At the r2SCAN+rVV10 level, orthorhombic PtOF2 [#60] shows a calculated band gap Eg of 1.38 eV.

According to r2SCAN+rVV10, monoclinic SnSF2 [#11] has a calculated band gap Eg of 2.72 eV.

According to DFT-r2SCAN, Hf4GaSb3 [R3] has a calculated band gap Eg of 0.00 eV.

At the DFT-HSE06 level, tetragonal potassium oxide (K2O) [#129] shows a calculated band gap Eg of 3.27 eV.

According to DFT-r2SCAN, triclinic NaReSiO6 [#2] has a calculated band gap Eg of 4.08 eV.

According to DFT-HSE06, TiGeNOF9 [P213] has a calculated band gap Eg of 5.20 eV.

At the r2SCAN+rVV10 level, ZnTi2GeS6 [Pm] shows a calculated band gap Eg of 0.00 eV.

According to DFT-HSE06, orthorhombic NaFeO3 [#63] has a calculated band gap Eg of 0.47 eV.

According to G0W0 with spin-orbit coupling, PbTiO3 [Pbcm] has a calculated band gap Eg of 4.69 eV.

According to DFT-r2SCAN, orthorhombic Ag2Zn2SiO5 [#63] has a calculated band gap Eg of 1.46 eV.

According to DFT-r2SCAN, monoclinic Cu2RuO5 [#14] has a calculated band gap Eg of 0.00 eV.

According to DFT-r2SCAN, orthorhombic ordered MoFeGe0.5Si0.5 [#26] has a calculated band gap Eg of 0.00 eV.